The vacancy-Al pair (V(Ga)–Al(Ga)) in monoclinic InGaZnO₄ in P2/m (row-type Ga/Zn arrangement, net charge: -3, defect symmetry: C1) was studied in RPBE at r²SCAN's lattice, where its average Al–O bond length over 2 bonds to the defect Al equals 1.781 angstrom.